First-principles data

Compound, Space group, Case, Method, Remark, A_iso(¹³C) [MHz], ¹³C anisotropic hyperfine parameter b (A∥ = a + 2b) [MHz], Atomic spin population (Voronoi partitioning) [electrons]
carbon, "Fd-3m, #227", "substitutional S, charge -1, spin 1/2, about C2v symmetry, nucleus: C with 3 C at 1.52 to 1.53 Å and 1 S at 1.79 Å, 1.79 Å from the atom with the most spin, mean of 2 alike", PBEsol on HSE06 geometries, probably depends on the cell's size, 138, 6.27, 0.072
4H-SiC, P63mc, "Mg on Si's site next to P on Si's site, 4H polytype, charge 0, spin 1/2, on the quasi-cubic site of Si and the quasi-cubic site of Si, about C1 symmetry, nucleus: C with 4 Si at 1.88 to 1.90 Å, 2.88 Å from the atom with the most spin", PBEsol on HSE06 geometries, -, 11.2, 5.67, 0.053